At the r²SCANh level, Hf5S5Se3Te2 (Cm) shows a calculated widest DOS gap near the Fermi level E_F of 0.729 eV and a calculated energy gap between occupied and unoccupied states of 0.729 eV.

At the DFT-PBEsol level, Bi_W in ditungsten boride (No. 140) (1/16 substitution) shows a substitution energy of 5.08 eV.

According to HSE12, a (11-20) thin film of CuIrS2 (thickness ≈ 14 Å, indices referred to the ordered cell, Rh substituted for the outermost Ir) has a calculated band gap of 1.37 eV.

At the DFT-PBEsol level, the (10-10) surface of Ba2SrS3 (P-3m1) (7.6 Å film) shows a calculated minimum vertical band gap of 2.371 eV.

According to DFT-PBEsol, V5Ge (No. 65) (remark: without LO-TO splitting) has a highest-frequency Γ mode without LO–TO splitting of 328 1/cm.

At the DFT-PBEsol level, ordered Cs0.5Rb0.5Au (No. 38) shows an isotropic shear modulus μ (Hill approximation) of 7.25 GPa, an aggregate Young's modulus Y (VRH) of 18.88 GPa, a ν (Hill average) of 0.302, a polycrystalline P-wave velocity of 1.911 km/s, an isotropic aggregate V_S of 1.019 km/s and a θ_D from the mean sound velocity of 102.3 K.

At the DFT-PBEsol level, the (100) surface of UPd2Ge2 (I4/mmm) (8.2 Å film) (remark: not the ground state) shows a magnetic moment of 0.56 μB/atom.

According to N12, a (001)-oriented ScPd4Au5 surface (No. 2) (thickness t = 18.2 Å) (remark: doubtful: it includes the strain energy of another functional's geometry) has a γ_surf of 1.28 J/m2.

At the r²SCAN-L level, Ga_Ge in Pd2Ge (No. 139) (1/8 substitution) (remark: doubtful: it includes the strain energy of another functional's geometry) shows a substitution energy of -0.32 eV.

According to r²SCAN+rVV10+SOC, neutral Vac_In (site 8 of 8) in ordered InP0.75As0.25 (No. 6) (32-atom supercell, elemental reference states) (remark: doubtful: it includes the strain energy of another functional's geometry) has a defect formation energy of 4.26 eV.

According to DFT (r2SCAN), the (10-10) surface of PdNi2 (P-3m1) (4.5 Å film) has a D(E) averaged from about 0.2 eV below to about 0.2 eV above E_F of 0.781 states/eV per atom, a spin polarization P close to the Fermi level of -53.97 % and a maximum atom-resolved spin moment of 1.058 Bohr magnetons.

According to MACE-MPA-0 (machine-learned potential), In_Al in Al2CS (No. 115) (1/16 substitution) has a substitution energy of 1.88 eV.

According to MACE-MPA-0 (machine-learned potential), Ge substituting for As (next to 4 In) in In3Ga2As2Sb3 (C2) (1 in 6) has a substitution energy of 0.77 eV.

According to N12, a neutral In-on-P antisite (site 4 of 4) in In8P4As3Sb (P3m1) (48-atom cell, from the pure elements) (remark: doubtful: it includes the strain energy of another functional's geometry) has a defect formation energy of 2.15 eV.

At the DFT (r2SCAN) level, Ti_V in Mg2VNi9 (No. 123) (1/4 substitution) shows an a of 3.576 Å, a unit cell dimension c of 10.74 Å, an average distance from the dopant site to its 12 nearest neighbors of 2.512 Å and a relative change in volume per atom of 0.441 %.

At the MVS level, a (100)-oriented LiSrBi surface (No. 62) (thickness t = 12.1 Å) shows an IP of 4.07 eV.

According to r²SCAN+SOC, a neutral Ga vacancy in Sr3TaGa2O9 (P-3m1) (30-atom cell) has a D(E) averaged from about 0.4 eV below to about 0.4 eV above E_F of 0.719 states/eV per atom.

According to hybrid DFT (HSE06), Ag2HgSiOSe3 (No. 8) has a volume per atom of 24.3 A^3/atom.

At the r²SCAN+D3(BJ) level, the (001) surface of LaZrCu (Cmcm) (12.3 Å film) shows a D(E) averaged from about 0.2 eV below to about 0.2 eV above E_F of 1.060 states/eV per atom.

According to DFT (r2SCAN), the (101) surface of TaRu2 (I41/amd) (7.6 Å film) has a γ_surf of 3.13 J/m2.

According to DFT (r2SCAN), Fe substituting for Pt (next to 3 Hf, 1 In and 8 Pt) in HfPt4In (P21/m) (1 in 16) has a D(E) averaged from about 0.4 eV below to about 0.4 eV above E_F of 0.322 states/eV per atom, a spin polarization P close to the Fermi level of -20.27 %, a net spin magnetic moment per cell of 3.307 Bohr magnetons and a maximum atom-resolved spin moment of 3.113 Bohr magnetons.

According to LAK, a (11-20)-oriented GaAl3As2Sb2 surface (No. 156) (thickness t = 10.4 Å) has an IP of 5.16 eV.

At the DFT (LDA) level, Zr2Nb3Fe (No. 166) shows a D(E) averaged from about 0.4 eV below to about 0.4 eV above E_F of 0.968 states/eV per atom.

At the SCAN0 level, Al substituting for V in Ni3V2O8 (Cmce) (1 in 4) shows a net spin magnetic moment per cell of 10 Bohr magnetons and a maximum atom-resolved spin moment of 1.733 Bohr magnetons.

According to DFT (r2SCAN), zirconium monosulfide (No. 129) has a D(E) averaged from about 0.4 eV below to about 0.4 eV above E_F of 0.575 states/eV per atom.

According to r²SCAN+D3(BJ), Sb6S3Se2Te4 (No. 8) has a volume per atom of 29.0 A^3/atom.

According to hybrid DFT (HSE06), neutral Vac_Cs (6-fold site) in Cs2AgCuO4 (No. 38) (32-atom simulation cell) has a calculated widest DOS gap near the Fermi level E_F of 2.273 eV, a calculated energy gap between occupied and unoccupied states of 0.126 eV, a net spin magnetic moment per cell of 1 Bohr magnetons and a maximum atom-resolved spin moment of 0.190 Bohr magnetons.

At the DFT-PBEsol level, Mo6NiRh (Pm-3) shows an isotropic aggregate V_S of 3.164 km/s and a θ_D from the mean sound velocity of 432.9 K.

According to DFT-PBEsol, a (010) thin film of Ba3Cu2O5 (film thickness ~8 Å, plane indexed on the ordered lattice) has an a of 3.770 Å, a b-axis lattice constant of 20.76 Å, an average nearest-neighbor distance of 2.093 Å and a geometric thickness (center to center of the outermost atoms) of 6.812 Å.

At the DFT (r2SCAN) level, a neutral Ga vacancy in Zr4GaSb (P4/mcc) (24-atom cell, from the pure elements) shows a defect formation energy of 3.16 eV.

At the PBEsol+DMFT level, a (100)-oriented NbCoP surface (No. 62) (thickness t = 6.1 Å) shows a largest long-lived d-shell local moment in the paramagnetic state of 0.229 Bohr magnetons, a maximum equal-time d-shell moment of 1.748 Bohr magnetons and a quasiparticle mass enhancement of 1.259.

According to SCAN, TiVMo2O10 (No. 75) has a maximum atom-resolved spin moment of 0.948 Bohr magnetons.